Simulation summary

According to GGA-PBEsol, the (010) surface of Ir3Pt (space group Pmmn) (7.7 Å film) has an avg. NN distance r_NN of 2.652 angstrom, a slab thickness d between the centres of the outermost atoms of 5.761 angstrom and a shortest interatomic distance of 2.627 angstrom.
According to SevenNet-0 (machine-learned potential), a (10-10)-oriented L1₁-ordered PtCu surface (4.7 Å film) has an E_surf of 1.74 J/m².
According to GGA-PBE, a (010)-oriented CoFe surface (space group Amm2) (8.0 Å film) has a workfunction of 4.84 eV.
At the LAK level, TiNbMoSi6 (space group P2) shows an electronic density of states near the Fermi level (within about 0.4 eV) of 0.296 states/eV per atom.
At the GGA-PBE level, AlCu (space group R-3m) shows an electronic density of states near the Fermi level (within about 0.2 eV) of 0.310 states/eV per atom and an avg. Fermi velocity v_F of 9.517 10⁵ m/s.
At the LAK level, a neutral K monovacancy in elpasolite dipotassium sodium hexafluoroaluminate (40-atom cell, from the pure elements) (remark: doubtful: it includes the strain energy of another functional's geometry) shows an E_f of 7.55 eV.
According to DFT-LDA, a neutral H interstitial in Mo2STe3 (space group P3m1) (24-atom cell) has a computed ε(lowest unoccupied) − ε(highest occupied) of 0.000 eV.
At the r2SCAN meta-GGA level, a substitutional Cu impurity at the Pt site in K2PtC2 (space group P-3m1) (1 in 6) (remark: doubtful) shows an energy of substitution of 1.67 eV.
At the GGA-PBE level, ordered AlAs0.25P0.75 (space group Pm) shows an enthalpy of formation of -0.31 eV per atom.
According to GGA-PBE, CSi5 (space group P3m1) has an electronic density of states near the Fermi level (within about 0.4 eV) of 0.105 states/eV per atom.
At the PET-OMat-S (machine-learned potential) level, In4Ga4P2SbAs5 (space group Fmm2) shows an enthalpy of formation of -0.24 eV per atom.
At the GGA-PBE level, a substitutional Zn impurity at the Cu site in delafossite LaCuO2 (25% Zn) shows a total spin moment per cell of 0.999 Bohr magnetons and a largest local spin magnetic moment μ_spin of 0.098 Bohr magnetons.
At the GGA-PBEsol level, a neutral Au antisite on the In site (site 3 of 5) in Au4In7Sb (space group Amm2) (24-atom cell) shows an electronic density of states near the Fermi level (within about 0.4 eV) of 0.348 states/eV per atom.
At the GGA-PBEsol level, a (111)-oriented alpha-lithia surface (15.9 Å film) shows an avg. NN distance r_NN of 1.979 angstrom, a slab thickness d between the centres of the outermost atoms of 14.47 angstrom and a shortest interatomic distance of 1.969 angstrom.
At the vdW-DF-cx level, a substitutional C impurity at the N site (site 2 of 3) in HfZrTiN3 (space group C2) (1 in 15) (remark: doubtful: it includes the strain energy of another functional's geometry) shows an energy of substitution of 2.05 eV.
According to optB88-vdW, a sheet of Sn2Pt2S7Se (space group Cm) (1 layer) has an electron effective mass m* of 0.60 m₀.
At the GGA-PBE level, TiNbRu2 (space group P4/mmm) shows an electronic density of states near the Fermi level (within about 0.2 eV) of 0.751 states/eV per atom and an avg. Fermi velocity v_F of 3.539 10⁵ m/s.
At the GGA-PBEsol level, CsTlClI (space group P4mm) shows a volume per atom of 44.3 Å3/atom.
According to rev-vdW-DF2, PbGe3Se4 (space group I4/mmm) has a theoretical density of 6.360 g cm⁻³, an avg. NN distance r_NN of 2.831 angstrom, a lattice constant a of 5.800 angstrom, a c-axis lattice parameter of 11.50 angstrom, a Pb–neighbour distance averaged over the 6 closest atoms of 2.934 angstrom and a Ge–neighbour distance averaged over the 6 closest atoms of 2.879 angstrom.
At the GGA-PBEsol level, the (10-10) surface of CdMnTe2 (space group P-3m1) (3.7 Å film) (remark: not the ground state) shows an electronic density of states near the Fermi level (within about 0.2 eV) of 0.384 states/eV per atom, a spin polarization P close to the Fermi level of 24.58 % and a largest local spin magnetic moment μ_spin of 4.316 Bohr magnetons.
According to GGA-PBEsol, Ta6SnPb (space group Pm-3) has a volume per atom of 18.5 Å3/atom.
According to DFT-LDA, a (010)-oriented Pb4SnS5 surface (space group Immm) (5.8 Å film) has an ionisation energy of 4.37 eV.
At the GGA-PBEsol level, ScSbSeTe2 (space group R3m) (under -1% of biaxial strain in the (0001) plane (on the ordered crystal's own axes)) (remark: doubtful) shows an electronic density of states near the Fermi level (within about 0.4 eV) of 0.071 states/eV per atom.
At the GGA-PBE level, a (100)-oriented LaScSb surface (space group I4/mmm) (9.0 Å film) (remark: doubtful: it includes the strain energy of another functional's geometry) shows an E_surf of 1.02 J/m².